trigonal HgZnSeTe in P3m1, No. 156; Stillinger-Weber (force field); bulk elastic modulus 51 GPa
orthorhombic Ca<sub>2</sub>K<sub>2</sub>IBr<sub>5</sub> in Amm2, No. 38; PET-OMat-S+D3(BJ) (machine-learned potential); bulk elastic modulus 20 GPa
tetragonal Al<sub>7</sub>La<sub>2</sub>Mg in P-4m2, No. 115; GGA-PBEsol; bulk elastic modulus 69 GPa
BaSrCa2Ge2 in Pmn21; SevenNet-l3i5+D3(BJ) (machine-learned potential); bulk elastic modulus 37 GPa
tetragonal RhLaGe in I4<sub>1</sub>md, No. 109; PET-OMat-S (machine-learned potential); bulk elastic modulus 91 GPa
rhombohedral NbAu<sub>3</sub>S<sub>3</sub>Te in R3m, No. 160; HISS; bulk elastic modulus 34 GPa
tetragonal InCuAu<sub>2</sub> in I4/mmm, No. 139; GGA-PBEsol; bulk elastic modulus 138 GPa
orthorhombic Ga<sub>3</sub>Rh<sub>3</sub>WV<sub>2</sub>Ti<sub>3</sub> in Imm2, No. 44; GGA-PBEsol; bulk elastic modulus 187 GPa
tetragonal Ba<sub>2</sub>SH<sub>2</sub> in I4/mmm, No. 139; PET-MAD-S 1.6 (machine-learned potential); bulk elastic modulus 40 GPa
Nb2TaC3 in Immm; PET-MAD-S 1.6 (machine-learned potential); bulk elastic modulus 230 GPa
cubic GaCuZr<sub>6</sub> in Pm-3, No. 200; GGA-PBEsol; bulk elastic modulus 111 GPa
hexagonal NbLiTe<sub>2</sub> in P6<sub>3</sub>/mmc, No. 194; PET-OMat-S (machine-learned potential); bulk elastic modulus 49 GPa
hexagonal BiNiY in P6<sub>3</sub>/mmc, No. 194; PET-OMat-S (machine-learned potential); bulk elastic modulus 76 GPa
rhombohedral Au<sub>4</sub>SrP<sub>2</sub> in R-3m, No. 166; HSE; bulk elastic modulus 79 GPa
MoPt3Zn2 in P4/mmm; PET-OMat-S (machine-learned potential); bulk elastic modulus 192 GPa
tetragonal SnZn<sub>2</sub>S<sub>4</sub> in I-4, No. 82; GGA-PBEsol; bulk elastic modulus 42 GPa
tetragonal AlCuNi<sub>2</sub> in P4/mmm, No. 123; EAM (force field) (remark: doubtful: it relaxed to a cell whose proportions differ from the given one's by over 8%); bulk elastic modulus 65 GPa
trigonal Zn<sub>6</sub>SSe<sub>4</sub>Te in P3m1, No. 156; PET-MAD-S 1.6 (machine-learned potential); bulk elastic modulus 60 GPa
cubic Co<sub>4</sub>Nb<sub>3</sub>TaSi<sub>4</sub> in P-43m, No. 215; GAM; bulk elastic modulus 212 GPa
hexagonal NiCuLa<sub>2</sub>Sb<sub>2</sub> in P-6m2, No. 187; PET-OMat-S (machine-learned potential); bulk elastic modulus 76 GPa
tetragonal Zn<sub>4</sub>CdHf in P4/mmm, No. 123; PET-MAD-S 1.6 (machine-learned potential); bulk elastic modulus 85 GPa
tetragonal ordered MnIn<sub>0.5</sub>Al<sub>0.5</sub> in P4/mmm, No. 123; PET-OMat-S (machine-learned potential); bulk elastic modulus 93 GPa
tetragonal In<sub>2</sub>AuPd<sub>5</sub> in I4/mmm, No. 139; PET-OMAD-S (machine-learned potential); bulk elastic modulus 157 GPa
trigonal Ge<sub>5</sub>SnS<sub>5</sub>Te in P3m1, No. 156; MACE-MPA-0 (machine-learned potential) (remark: doubtful: it relaxed to a cell whose proportions differ from the given one's by over 8%); bulk elastic modulus 18 GPa
full-Heusler AlFe<sub>2</sub>Ta in Fm-3m, No. 225; GGA-PBEsol; bulk elastic modulus 240 GPa
monoclinic PbZnK<sub>2</sub>O<sub>4</sub> in P2/m, No. 10; SevenNet-l3i5 (machine-learned potential); bulk elastic modulus 71 GPa
rhombohedral ZrHfAsP in R3m, No. 160; PET-OMat-S (machine-learned potential); bulk elastic modulus 130 GPa
trigonal WNbS<sub>3</sub>Te in P3m1, No. 156; HSE06+D3(BJ); bulk elastic modulus 71 GPa
tetragonal AgAuSr<sub>2</sub> in P4/mmm, No. 123; HSE; bulk elastic modulus 30 GPa
hexagonal WYB<sub>4</sub> in P6/mmm, No. 191; GGA-PBEsol; bulk elastic modulus 247 GPa
tetragonal AlMgSr<sub>2</sub> in P4mm, No. 99; SevenNet-0 (machine-learned potential); bulk elastic modulus 15 GPa
monoclinic GaIn<sub>2</sub>As<sub>2</sub>Sb in Cm, No. 8; PET-OMAD-S (machine-learned potential); bulk elastic modulus 51 GPa